First-principles data

amorphous indium gallium zinc oxide with an atomic ratio of In:Ga:Zn = 2:1:1, Ga atom (bonded to 4 O; to 5 O without the defect; 2.17 Å from the defect) at an O vacancy (charge 0; the missing O was bonded to 2 In, 1 Ga and 1 Zn; nearest metals Ga at 2.2 Å, Zn at 2.2 Å, In at 2.3 Å, In at 2.6 Å and In at 3.0 Å) by HSE06 on r2SCAN geometries (remark: such values missed their lab check; a learned potential made the glass; includes a lasting rearrangement of the glass) → ⁷¹Ga quadrupolar coupling constant C_Q 15.1 MHz
a-GaZnO (Ga:Zn = 2:1), Ga atom (bonded to 5 O; 3.91 Å from the defect) at an O vacancy holding one H (charge +1; as H on metal; the missing O was bonded to 2 Ga and 2 Zn; nearest metals Ga at 1.7 Å, Ga at 2.2 Å, Zn at 2.5 Å, Zn at 2.5 Å and Zn at 2.9 Å) by DFT-r2SCAN (remark: such values missed their lab check; a learned potential made the glass) → ⁷¹Ga quadrupolar coupling constant C_Q 28.4 MHz, EFG tensor asymmetry 0.32
amorphous In-Ga oxide (In:Ga = 1:5), Ga atom (bonded to 4 O at 1.81 to 1.88 Å), defect-free, quenched sample 4 by HSE06 on r2SCAN geometries (remark: such values missed their lab check; a learned potential made the glass) → ⁷¹Ga quadrupolar coupling constant C_Q 23.4 MHz
amorphous indium gallium zinc oxide with an atomic ratio of In:Ga:Zn = 2:3:1, Ga atom (bonded to 4 O; 3.98 Å from the defect) at interstitial H (charge -1; as H on metal; nearest metals In at 1.7 Å, Zn at 2.7 Å, Zn at 2.9 Å, Ga at 3.3 Å and Ga at 3.8 Å) by HSE06 on r2SCAN geometries (remark: such values missed their lab check; a learned potential made the glass; usually not the lowest form at this charge; includes a lasting rearrangement of the glass) → ⁷¹Ga quadrupolar coupling constant C_Q -9.4 MHz